## TiNb₂HfC₄ (space group No. 10)
TM results
mean atomic volume: 11.2 Å³/atom

## ZnRuLaB₂ (space group No. 119)
DFT-HSE06 results
formation energy from the elements: -0.16 eV/atom

## InK₂RbCl₄ (space group No. 10), under biaxial strain of +1.5% in the (001) plane, other dimensions fixed
HISS results
theoretical bandgap: 4.63 eV

## TaLaC₂ (space group No. 166)
DFT-PBEsol results
compression modulus: 193 GPa

## SrBaAsI (space group No. 160), -0.8% (112̄0) biaxial strain
DFT-HSE06 results
relative change in the (112̄0) interplanar spacing: 0.496 %

## Al₃Ga₂InAs₄Sb₂ (space group No. 8), uniaxially strained by +3% along [100], zero transverse strain
HISS results
theoretical smallest valence-to-conduction band gap at the same k-point: 1.018 eV
ΔE vs. the undeformed cell: 9.022 meV atom⁻¹
stress along the uniaxial loading direction (positive for tension): 3.707 GPa

## Rh3Ir (space group Pm-3m), -3% uniaxial strain along [001]
PET-OMat-S (machine-learned potential) results
remark: without LO-TO splitting
highest optical phonon frequency at Γ: 230 cm^-1

## CdZn₂BeS₄ (space group No. 111)
TASK results
conduction-band effective mass: 0.28 m_0